DFT results

A v_Au^{×} center (site 3 of 4) in tetragonal Ba2Au5Ge3 (P-4m2) (30-atom cell) was studied in DFT-PBEsol, where its density of electronic states g(E) within roughly 0.4 eV on either side of the Fermi level equals 0.410 states/eV per atom.